Calculated properties

Formula, Space group, System, Theory, Remark, Result
NiPt3O8, P-3m1, "+2.25% (0001) biaxial strain, out-of-plane dimension fixed", r²SCAN+rVV10, -, direction-averaged hole mass mh (harmonic mean) 2.681 m₀; elastic strain energy 15.53 meV per atom; average in-plane stress (σxx + σyy)/2 (tensile > 0) 10.08 GPa
CaLa2O4, Cmcm, -, PBEsol+D3, doubtful, direction-averaged hole mass mh (harmonic mean) 1.173 m₀